DFT results

gas-phase reaction HfCl4 + Si(OH)(NH2)3 → Hf(OSi(NH2)3)Cl3 + HCl, second reactant: a molecular model of a silanol on nitride; surface modeled: silicon nitride / ωB97X-D3(BJ) (remark: the new group bends back onto the metal, which a surface may not allow) / S(products) − S(reactants) at 298 K and 1 bar -33.4 J/(mol K) / ZPE correction to ΔH<sub>rxn</sub> -6.7 kJ mol⁻¹
rutile cell of 16 TiO<sub>2</sub> formula units with substitution of 1 Sc for Ti and 1 F for O, lowest-energy configuration found, relaxed to zero stress, space group Cm, parent rutile axes with a ≤ b / DFT-PBEsol (remark: the same calculation in r2SCAN+rVV10 missed its lab check; functionals disagree on how polar it is; the cell is polar, so this may be a frozen ferroelectric's response; undoped rutile TiO2 comes out much too soft) / soft-mode frequency along the a axis 31 cm-1 / soft TO mode frequency for E ∥ b 31 cm-1 / frequency of the soft mode polarized along c 51 cm-1 / fractional soft-mode contribution to ε<sub>ion</sub> along a 0.65 / fractional soft-mode contribution to ε<sub>ion</sub> along b 0.65 / relative weight of the soft mode in the phonon part of the permittivity (E ∥ c) 0.47
attack of HF<sub>2</sub>⁻ in water that breaks the Si-Si bond of Si(OSiH<sub>3</sub>)<sub>2</sub>(SiH<sub>3</sub>)-SiH<sub>3</sub> (a model cluster for native-oxide-covered silicon), plus 3 explicit H2O, etchant conc. 1 M, proceeding associatively / r²SCAN-D4/SMD//B3LYP-D4 (remark: this method missed its lab check) / relative free energy of the product complex (PC) at 25 °C, with the sum of the isolated reactants set to zero -112.7 kJ mol⁻¹
amorphous multicomponent oxide with In, Ga and Zn cations in a mole ratio of 4:1:1, In atom (bonded to 6 O at 2.08 to 2.41 Å), melt-quench model no. 3, without defects / HSE06 on r²SCAN geometries (remark: such values missed their lab check, which had only other elements; a learned potential made the glass) / ¹¹⁵In NQCC (C_Q) -134 MHz
near-interface oxygen vacancy in a-HfO<sub>2</sub>/a-InGa<sub>3</sub>Zn<sub>2</sub>O<sub>8</sub>, 1.4 Å into the amorphous InGa3Zn2O8 from interface 1, total charge +2, reaction: H in the O vacancy + H on a nearby anion → the vacancy + H2 / HISS (remark: one path at one site in one model; not checked against measurements) / forward energy barrier 0.76 eV / backward barrier 0.72 eV / energy of the final state relative to the initial state 0.03 eV
bare α-Al2O3(0001), Cl atom (in Cl3Hf; bonded to Hf) of the adsorbed product of the step HfCl4 → HfCl3* + Cl*, coverage 0.73 per nm² / PBEsol ΔSCF on r²SCAN+rVV10 geometries (remark: its lab check passed, but had no case like this; the product may have lower forms) / Cl 2p3/2 BE (vs. E<sub>vac</sub> of the adsorbate-free surface, one-point calibration to experiment) 203.49 eV
the aqueous cleavage of the Zn-O bond of Zn(OH)(H2O)2-OSn(OH)3 (a cluster model of an oxide of In, Ga, Zn or Sn, such as IGZO or ITO) by HF2⁻, 3 further explicit waters, etchant at 1 mol/L, a path on which the metal first binds the new group / r²SCAN-D4/SMD//B3LYP-D4 (remark: this method missed its lab check; the change with temperature is unreliable; the metal has fewer neighbors than in many solids, so may react far more easily than its film; the metal may hold too few waters; ωB97M-V's barriers on metals are below measured ones; forms with a further bridge, which can be much lower, were left out) / base-10 logarithm of the per-bond Eyring rate in s⁻¹ at 80 °C and an etchant concentration of 1 mol L⁻¹ 7.6
gallium antimonide, point defect B<sub>Sb</sub>, q = -2 / DFT-PBEsol (remark: the host's gap nearly or wholly closes in this functional) / radial force constant k<sub>r</sub> between B and each of its 4 nearest Ga neighbours 6.3 eV/Å²
Al3Sc (space group Pm-3m), dissolved Si, rich limits set by the pure elements or spontaneous vacancies, ignoring other compounds / optB86b-vdW on r²SCAN geometries (remark: the same calculation in r2SCAN missed its lab check) / equilibrium activation energy for diffusion by the Al vacancy mechanism, relative to its most stable site (Al-rich limit) 2.30 eV / activation energy for Al-vacancy-mediated diffusion at equilibrium under Sc-rich conditions, referenced to the most stable site 1.66 eV
Si<sub>2</sub>H<sub>6</sub>(ads) → 2 SiH<sub>3</sub>(ads) on Mo(110) with 8.0 preadsorbed O atoms per nm², lateral cell area: 1.12 nm² / optB88-vdW//rev-vdW-DF2 (remark: the same calculation in rev-vdW-DF2 missed its lab check on clean surfaces' barriers; the layer rearranges into a higher form than its reference, and a lower one may exist; an adsorbate has partly split; an adsorbed state may be short-lived; it may split as it lands) / E<sub>a</sub> from the adsorbed reactant 0.44 eV
O vacancy plus 2 F near the a-SiO<sub>2</sub>/a-InGaZnO<sub>4</sub> heterointerface, model 2, 1.8 Å from interface 2 on the amorphous SiO<sub>2</sub> side / HISS (remark: one site in one model; shallow levels aren't counted) / equilibrium charge state over the entire bandgap of amorphous InGaZnO<sub>4</sub> 0.00 e
dissociative ionization of gas-phase MoClI by electron impact to give MoCl⁺ + I + 2e⁻ / PBE0-D3(BJ)//ωB97X-D3(BJ) (remark: not checked against measurements; includes a large, rough spin-orbit shift) / thermochemical threshold E<sub>th</sub>(0 K) 10.80 eV
Mo_n cluster (n = 4) on silylated α-cristobalite SiO<sub>2</sub>(101) (OSiMe3 coverage 2.4 nm⁻², OH coverage 2.4 nm⁻²), not reacted with the substrate / DFT-PBEsol (remark: the same calculation in r2SCAN+rVV10 missed its lab check; may include a change of the surface itself; an atom lies within the surface; rests on an intact structure that is metastable against reacting with the surface; the flat form may be barely stable, or a saddle; the flat form isn't level) / energy of the heaped or upright form less the flat-lying form -0.12 eV
aqueous hydrolysis of [B(OH)<sub>2</sub>F-F]⁻ at its B–F bond with the help of HF, dissociative mechanism, 3 additional explicit waters, etchant concentration 1 mol/L / r²SCAN-D4/SMD//B3LYP-D4 (remark: this method missed its lab check) / ΔG<sub>RC</sub> relative to isolated reactants (T = 25 °C) 3.4 kJ mol⁻¹ / Gibbs energy of the first transition state relative to the separated reactants (B-F breaks and H transfer, 25 °C) 44.2 kJ/mol / Gibbs energy of the reaction intermediate referenced to the infinitely separated reactants (after bond scission, with no group in its place, 25 °C) 23.9 kJ mol⁻¹ / G<sub>rel</sub> of the second TS (H transfer and B–O bond formation, 25 °C, zero at the isolated reactants) 35.5 kJ mol⁻¹ / relative free energy of the product complex (PC) at 25 °C, with the sum of the isolated reactants set to zero 22.6 kJ mol⁻¹
amorphous multicomponent oxide with In, Ga and Zn cations in a mole ratio of 2:1:2, Ga atom (bonded to 5 O; 2.94 Å from the defect) at interstitial H (charge -1; as a hydroxyl; nearest metals Ga at 2.4 Å, Zn at 2.4 Å, Zn at 2.6 Å, Zn at 2.7 Å and Zn at 2.9 Å) / HSE06 on r²SCAN geometries (remark: such values missed their lab check; a learned potential made the glass; metals trap two of the electrons, and in HSE06 such forms are almost never as stable as charge +1; includes a lasting rearrangement of the glass) / ⁷¹Ga quadrupole coupling C_Q (eQV_zz/h) -13.3 MHz
aluminum (space group #225), (111) cleavage through a layer of interstitial N, N in the uncleaved crystal, N areal density 3.63 nm⁻², i.e. 1 per 4 primitive 2D cells, uncharged cell, interlayer spacing 2.30 Å at the cut / DFT (r2SCAN) / N Bader charge -2.47 e / closest N-Al contact 1.852 angstrom / dilation normal to the plane of the sheet 0.24 angstrom
4-layer stack of BN in Ab Ca Ac Ca stacking, stacking listed bottom to top, anions in uppercase / DFT (LDA) (remark: not checked against measurements) / computed band gap 4.14 eV
gas-phase ion-pair dissociation e⁻ + GaH<sub>2</sub>Cl → GaH<sub>2</sub>⁺ + Cl⁻ + e⁻ / PBE0-D3(BJ)//ωB97X-D3(BJ) (remark: not checked against measurements) / thermochemical threshold E<sub>th</sub>(0 K) 8.03 eV
HZO (space group #7), (C<sub>O</sub>–N<sub>O</sub>) defect complex, ordered alloy, ground-state structure in each charge state / DD-r²SCAN (remark: not checked against measurements) / min eig(P<sub>ij</sub>), elastic dipole tensor, q = +3, E<sub>F</sub> − E<sub>VBM</sub> = 0 (positive for expansion) 1.1 eV / P<sub>2</sub> (principal elastic dipole components ordered P<sub>1</sub> ≤ P<sub>2</sub> ≤ P<sub>3</sub>, positive = expansive), q = +3, E<sub>F</sub> = E<sub>VBM</sub> 13.6 eV / P<sub>max</sub>(q = +3, E<sub>F</sub> = E<sub>VBM</sub>), largest eigenvalue of the elastic dipole tensor (positive = expansion) 15.9 eV
tungsten (space group #229), H_i at the ⟨100⟩ edge dislocation, dislocation with b = ⟨100⟩ lying along ⟨011⟩ in the (011) slip plane, defect–image distance 8.9 Å along the line / DFT-PBEsol (remark: the same calculation in r2SCAN missed its lab check) / binding energy to the dislocation (positive = attractive) 1.29 eV
tetragonal ZrO<sub>2</sub>:Ge (P42/nmc, Ge at 6.25% of cations), epitaxially strained to the (001) plane of the polar phase at +3% biaxial strain, in its own lowest-energy orientation, single Zr<sub>30</sub>Ge<sub>2</sub>O<sub>64</sub> SQS / DFT (r2SCAN) (remark: the same calculation in r2SCAN+rVV10 missed its lab check; the tetragonal cell is distorted, and is tetragonal only on average) / excess energy over the monoclinic thin film 35.5 meV per formula unit
pristine Pt(111), reaction [C4H9S]* + Ru(tmm)(CO)3 → [C4H9S]Ru(tmm)(CO)2* + CO (Ru(tmm)(CO)3 = tricarbonyl(trimethylenemethane)ruthenium) at a full inhibitor layer of butanethiol (bound by BuSH → C4H9S* + ½ H2; 5.4 per nm²), less one molecule per cell,, 1.67 nm² supercell, gas pressure 10 Pa / transition-state theory on r²SCAN+rVV10 (remark: not checked against measurements; from a constrained structure, not a true saddle; the true top may be higher; with estimated vibrations) / log₁₀ of the net reaction rate per surface site (s⁻¹) at 150 °C, side reactions ignored -27.2 / log₁₀ of the net reaction rate per surface site (s⁻¹) at 250 °C, side reactions ignored -22.4 / log₁₀ of the net reaction rate per surface site (s⁻¹) at 350 °C, side reactions ignored -19.1
CoAl (space group Pm-3m), free-standing 0.8 nm thick (110) film, 4 atomic layers / DFT-PBEsol (remark: this method missed its lab check on elements' work functions) / work function Φ 4.95 eV
amorphous InGaZnO4 of low density (4.75 g/cm³), O atom (bonded to 1 In, 1 Ga and 1 Zn; 3.96 Å from the defect) at interstitial H (charge +1; as a hydroxyl; nearest metals Zn at 2.5 Å, In at 2.6 Å, Zn at 2.6 Å, In at 2.8 Å and In at 3.0 Å) / LAK on r²SCAN geometries (remark: such values missed their lab check; a learned potential made the glass) / ¹⁷O quadrupolar coupling constant C_Q 3.47 MHz
gas-phase reaction GeCl4(OH2) → GeCl4 + H2O / PBE0-D3(BJ) (remark: a ligand is only loosely held) / Ge-O bond length to the leaving ligand in the reactant 3.357 angstrom / total Wiberg-Mayer bond order to the leaving ligand 0.00 / Bader charge of the leaving ligand in the reactant 0.00 e / vertical electronic dissociation energy (unrelaxed fragments) 12 kJ mol⁻¹
isolated neutral F–Cu atom pair, state: lowest found, energy reference: free atoms / scalar-relativistic Hartree-Fock (remark: not checked against measurements) / interaction potential at an internuclear distance of 1 Å 32.75 eV / interaction potential at an internuclear distance of 1.1 Å 18.18 eV / interaction potential at an internuclear distance of 1.2 Å 9.040 eV / interaction potential at an internuclear distance of 1.3 Å 3.479 eV / interaction potential at an internuclear distance of 1.4 Å 0.255 eV / interaction potential at an internuclear distance of 1.5 Å -1.500 eV
planar-constrained hexagonal h-GaN with 4.17% of the cations replaced by Gd, zero pressure, one Ga<sub>46</sub>Gd<sub>2</sub>N<sub>48</sub> SQS / HSE06 on r²SCAN+rVV10 geometries (remark: not checked against measurements; 4f levels left out) / VBM relative to wurtzite, aligned at the anions 0.58 eV / E<sub>CBM</sub> − E<sub>CBM</sub>(wurtzite), aligned at the anions -0.05 eV
the gas-phase silylation MoH2Cp2 + Si2H6 → MoH(SiH3)Cp2 + SiH4 / transition-state theory with Eckart tunneling on PBE0-D3(BJ)//ωB97X-D3(BJ) (remark: not checked against measurements; a lower saddle may exist) / log10 k<sub>HPL</sub> at 100 °C (k in cm³/molecule/s) -36.4 / log10 k<sub>HPL</sub> at 200 °C (k in cm³/molecule/s) -31.8 / log10 k<sub>HPL</sub> at 300 °C (k in cm³/molecule/s) -28.7 / log10 k<sub>HPL</sub> at 400 °C (k in cm³/molecule/s) -26.5
the reaction SiH2OC(CH3)(CHC(CH3)(O))* → SiHOC(CH3)(CHC(CH3)(O))* + H* on Rh(211) / optB88-vdW//rev-vdW-DF2 (remark: not checked against measurements; a bond is so stretched that an adsorbate may be little more than its pieces) / reaction energy for separately adsorbed reactants and products -0.57 eV
electron ionization of gaseous TiCl<sub>4</sub>(NH<sub>3</sub>) with neutral loss of TiCl<sub>4</sub> to leave NH<sub>3</sub>⁺ and 2 free electrons / PBE0-D3(BJ)//ωB97X-D3(BJ) (remark: not checked against measurements) / thermochemical threshold E<sub>th</sub>(0 K) 10.69 eV
Si–N bond scission by aqueous HF/HCl in the SiN_x model cluster Si(NH<sub>2</sub>)<sub>2</sub>F-NHSiH<sub>3</sub>, 3 additional explicit water molecules, 1 M preassociated etchant, associative pathway / ωB97M-V/C-PCM//B3LYP-D4 (remark: this method missed its lab check; probably overstates the barrier, as another protonated group would leave first; ωB97M-V's Si-N barriers are far below those from measured etch rates) / Gibbs free energy barrier at 25 °C (largest rise from the reactants or any preceding minimum) 26.9 kJ mol⁻¹ / log10(k<sub>Eyring</sub>/s⁻¹) per bond at 25 °C with 1 mol/L pre-associated etchant 8.1
amorphous Ga-Zn oxide (Ga:Zn = 2:1), Zn atom (neighbours O at 1.90, 1.97, 1.98 and 2.01 Å; nearest metal Ga at 3.07 Å; 4.41 Å from the defect) at an O vacancy (charge +1; the missing O was bonded to 2 Ga and 1 Zn; nearest metals Ga at 1.6 Å, Zn at 2.0 Å, Ga at 2.5 Å, Zn at 2.9 Å and Ga at 3.1 Å) / DFT (r2SCAN) (remark: a learned potential made the glass; this form is never the stable one in HSE06) / s-channel spin population in the atom's projector augmented-wave sphere 0.003 electrons / p spin population ρ<sub>p</sub> inside the atom's PAW sphere 0.002 electrons / net spin of d character in the atom's projector augmented-wave sphere 0.001 electrons